| formula | case | functional | remark | result |
|---|---|---|---|---|
| H-covered Si(001)-2×1 | reaction Si2H6(g) + H* → Si2H5* + H2(g) (exchange with a surface group; the molecule's Si atom gives one of its own H atoms to the leaving group, and takes the surface's) at a surface Si atom, 2.36 nm² cell | transition-state theory on ωB97M-V//r2SCAN+rVV10 | not checked against measurements | log10 of the rate constant of crossing the barrier in s⁻¹ (from the adsorbed state, 800 °C) 3.3; log10 of the rate constant of crossing the barrier in s⁻¹ (from the adsorbed state, 1000 °C) 5.0 |
| OH-functionalized amorphous SiO₂ (4.1 groups/nm²) | reaction O-H* + SiMe3(NHSiMe3) → O-SiMe2(NHSiMe3)* + CH4 (first ligand exchange), simulation cell of area 1.45 nm² | transition-state theory on rev-vdW-DF2//r2SCAN+rVV10 | r2SCAN+rVV10 missed its lab check on barriers; one patch of a glass that a learned potential made | log10 of the rate constant of crossing the barrier in s⁻¹ (from the adsorbed state, 100 °C) -4.9; log10 of the rate constant of crossing the barrier in s⁻¹ (from the adsorbed state, 200 °C) -0.9; log10 of the rate constant of crossing the barrier in s⁻¹ (from the adsorbed state, 300 °C) 1.6; log10 of the rate constant of crossing the barrier in s⁻¹ (from the adsorbed state, 400 °C) 3.4 |